Computed values

With PBE0, we obtain for neutral interstitial fluorine (F_i) in F6MgO2V2 (C2) (cell size N_atoms = 33) a calculated gap between filled and empty levels of 1.600 eV, a net spin moment of the cell of 5 μB and a largest spin moment on one atom of 0.858 μB. Calculations on NbS3Te3W2 (Cm) with rVV10 yield a volume of 23.5 Å³/atom. With PBEsol, we obtain for CFe3Ti (Pm-3m) a density of states within about 0.4 eV of the Fermi level of 0.650 states/eV per atom. With HSE06, we obtain for a carbon-on-silicon substitution (CSi) in wurtz-stannite Cu2MgSe4Si (sublattice concentration 1/4) a substitution energy of 4.31 eV. With PBEsol, we obtain for the (10-10) surface of Sr2RhGa6 (P-3m1) (15.6 Å film) a calculated band gap of 0.00 eV. Calculations on AsPt10SbSc2 (I4/mmm) with PBEsol yield a shear modulus (Hill average) of 72.70 GPa, a Young's modulus (Hill average) of 195.0 GPa, a highest zone-centre vibration of the computed cell of 261.0 cm⁻¹, an energy of mixing from ScPt5Sb and ScPt5As in the P4/mmm structure of 14.70 meV/atom, a Poisson's ratio (Hill average) of 0.341 and a longitudinal speed of sound in a polycrystal of 4.332 km/s. Calculations on HfTi3Mn2 (P4/mmm) with HISS yield a calculated band gap of 0.00 eV. Calculations on Co2Fe5NiPt2 (P4mm) with MACE-MPA-0 (machine-learned potential) yield a shear modulus (Hill average) of 74.80 GPa, a Young's modulus (Hill average) of 198.9 GPa, an elastic constant C11 of 295.9 GPa, an elastic constant C12 of 103.9 GPa, an elastic constant C13 of 179.4 GPa and an elastic constant C33 of 232.8 GPa. Calculations on a silver-on-gold substitution (AgAu) (next to 8 Au and 4 Nb) in Au3Nb (P4/mmm) (sublattice concentration 1/24) with PET-OMAD-S (machine-learned potential) yield a substitution energy of 0.44 eV. Calculations on CsRbH2BrCl3 (C2) with HSE06 yield a volume of 30.8 Å³/atom. Calculations on a boron-on-sulfur substitution (BS) in NbS (P3m1) (sublattice concentration 1/18) with PBEsol yield a substitution energy of 0.66 eV. Calculations on AlNiW (Cmmm) with PBEsol (remark: without LO-TO splitting) yield a highest zone-center phonon of 345 cm-1.